Compound; Space group; Case; Functional; Remark; Result
FeCoNi3; I4mm; (100) surface, 3.7 Å film; HSE; doubtful: the cells may be in different spin or electronic states, so their differences needn't come from the stated change; "mean density of states in a window of roughly ±0.2 eV centred on EF 0.328 states/eV per atom; near-EF spin polarization -22.33 %"
IrRh2CoAl4; R-3m; (11-20) surface, 10.4 Å film; GGA-PBEsol; -; mean density of states in a window of roughly ±0.2 eV centred on EF 0.513 states/eV per atom
cubic NiSeS; P213; (001) surface, 8.5 Å slab; r²SCAN; -; mean density of states in a window of roughly ±0.2 eV centred on EF 0.632 states/eV per atom
tetragonal Mg4Pt5Al; P4/mmm; -; GGA-PBEsol; -; "mean density of states in a window of roughly ±0.2 eV centred on EF 0.268 states/eV per atom; G_Hill 64.68 GPa; Young's modulus E in the Hill approximation 168.9 GPa; C11 241.0 GPa; C12 78.48 GPa; C13 122.1 GPa"